DFT results

K2Hf4Zr2C3O6 in C2/m (compare: mixture) was studied in LDA, where its DFT-LDA atomic volume equals 13.75 Å³/atom and its E_f (LDA) equals -2.376 eV atom⁻¹.
Within HSE06, CuMg5O6 in C2/m is found to have a V/N of 9 Å³/atom.
Within r²SCAN, BaPd5Si in P4/mmm is found to have a ΔHf of -0.5 eV atom⁻¹.
VSb2I2 in P-3m1 was studied in HSE06, where its theoretical direct band gap equals 1.75 eV.
Within a search for surface states (r²SCAN), AgGePH3I3 in Cc is found to have a theoretical surface electronic gap from a semilocal exchange-correlation functional of 1.96 eV.
Al3BC in Pnma was studied in r²SCAN, where its mass density equals 2.86 g/cm3, its decomposition energy (negative if stable) equals -75 meV atom⁻¹ and its cohesive energy Ec equals 5.11 eV atom⁻¹.
Mn4NiBi4 in P4/mcc was studied in r²SCAN, where its V/N equals 28 Å³/atom.
K2Y2Se3 in R-3m was studied in r²SCAN+rVV10, where its V/N equals 32 Å³/atom.
NaTiW5Si12N24 in Pmm2 was studied in r²SCAN+rVV10, where its bulk modulus B equals 105 GPa.
MgIn10Se10S6 in R3m was studied in r²SCAN+rVV10, where its net spin moment equals 0.0 μB/atom.
Within r²SCAN+rVV10, AgHg2InSe4 in Cm is found to have a shear elastic modulus of 12 GPa and a Young's modulus (Y) of 33 GPa.
Within r²SCAN, Hf3Ti9Sn3C8As3 in Pm is found to have a net spin moment of 0.0 μB/atom.